First-principles data

Q: What does PBEsol+DMFT give for Fe2CoGe [F-43m] (+1% axial strain in the [001] direction)?
A: The largest paramagnetic-state d-shell local moment at long times is 2.443 μB and the max. d-shell μ_inst is 2.672 μB.